Calculated properties

| formula | space group | functional | mean electron mass [electron masses] |
|---|---|---|---|
| Cl2 Cs2 F2 K1 Rb1 | P2/m, No. 10 | PBEsol | 0.45 |
| MgZn4Se5 | I-4m2 | HSE06 | 0.15 |
| yttrium scandium vanadium oxide (YScV2O8) | I-4m2, No. 119 | PBEsol | 1.08 |
| CaAu2GeS4 | I222 | r2SCAN | 0.33 |